Computed values

BaCd2V2O8 [I41/acd] was studied in r²SCAN+U, where its formation enthalpy equals -2.35 eV atom⁻¹.
Measurements on BiCuTe2 (phase not stated) find a formation enthalpy of -61.3 kJ/mol (298 K, EMF). BiCuTe₂ [Pnma, No. 62] was studied in r²SCAN+D4, where its formation enthalpy equals -0.14 eV atom⁻¹.
ScRhTe [F-43m, No. 216] was studied in DFT-r2SCAN, where its formation enthalpy equals -1.20 eV atom⁻¹.
Within DFT-r2SCAN, NiOsSb₄ [P2/m, No. 10] is found to have a formation enthalpy of -0.09 eV atom⁻¹.
Within r²SCAN+rVV10, Zr₅S₂ [C2/c, No. 15] is found to have a formation enthalpy of -1.04 eV atom⁻¹.
Within DFT-r2SCAN, CuV₅O₁₂ [C2/m, No. 12] is found to have a formation enthalpy of -2.34 eV atom⁻¹.
Within DFT-r2SCAN, RhAsS [P2₁3, No. 198] is found to have a formation enthalpy of -0.74 eV atom⁻¹.
Within DFT-r2SCAN, SmMo6Se4S4 [P1] is found to have a formation enthalpy of -0.96 eV atom⁻¹.